HfRuGa3 in No. 221
functional: DFT-r2SCAN
magnetic moment: 0.00 μB per atom

rock-salt YAs in Fm-3m
functional: DFT-PBE
magnetic moment: 0.00 μB per atom

monoclinic ThC2
functional: DFT-r2SCAN
magnetic moment: 0.00 μB per atom

Ca2PI in No. 166
functional: DFT-r2SCAN
magnetic moment: 0.00 μB per atom

Na2ZrN2 in No. 164
functional: r2SCAN+rVV10
magnetic moment: 0.00 μB per atom

NaInI2 in R-3m
functional: r2SCAN+rVV10
magnetic moment: 0.00 μB per atom

AlTh2GeTe2 in No. 71
functional: DFT-r2SCAN
magnetic moment: 0.00 μB per atom

GaTeBr in No. 58
functional: r2SCAN+D4
magnetic moment: 0.00 μB per atom

NiPdF4 in No. 65
functional: DFT-r2SCAN
magnetic moment: 0.00 μB per atom

NiOsIr2 in P4/mmm
functional: DFT-r2SCAN
magnetic moment: 0.23 μB per atom

KNiIn4 in No. 63
functional: DFT-r2SCAN
magnetic moment: 0.00 μB per atom

TlIO4 in No. 88
functional: r2SCAN+rVV10
magnetic moment: 0.00 μB per atom